NbSTe (Cm)
functional: r²SCAN+rVV10
⟨d⟩ from the Nb site to its 6 NNs: 2.643 Å

Ba2Nb3O8 (C2/m)
functional: r2SCAN
⟨d⟩ from the Nb site to its 6 NNs: 2.072 Å

Nb3WTe2S2Se4 (Pm)
functional: r²SCAN+rVV10
⟨d⟩ from the Nb site to its 6 NNs: 2.593 Å